First-principles data

At the PBEsol level, the (101) face of HfAgGe₂ (hafnium silver germanide) [#129] (film thickness 3.6 Å) shows a work function φ of 4.6 eV.